Computed values

Y4CoSe3 (P2/c), (121) surface by r2SCAN meta-GGA (remark: on (121), with the saddle 0.79 eV below the gas) => activation barrier E_a for dissociative adsorption of H2O(g) calculated with the r2SCAN functional 0.00 eV
Mo1 Ni1 P2 (P63/mmc, No. 194), (10-13) facet by r2SCAN meta-GGA (remark: on (10−13), O next to Mo, H to Mo and P) => activation barrier E_a for dissociative adsorption of H2O(g) calculated with the r2SCAN functional 0.17 eV, r²SCAN barrier height ΔE‡ for dissociating adsorbed H2O 0.82 eV, E_TS for H2O dissociation in r2SCAN 0.17 eV
MgPtIn (F-43m), (111) surface by r2SCAN meta-GGA (remark: on the Mg side of (111), with the saddle 0.35 eV below the gas) => activation barrier E_a for dissociative adsorption of H2O(g) calculated with the r2SCAN functional 0.00 eV
YZr3N4 (C2/m), (101) surface by the study of a molecule's splitting in DFT (r2SCAN, on a path from the gas that only a learned potential relaxed) (remark: on (101)) => activation barrier E_a for dissociative adsorption of H2O(g) calculated with the r2SCAN functional 0.00 eV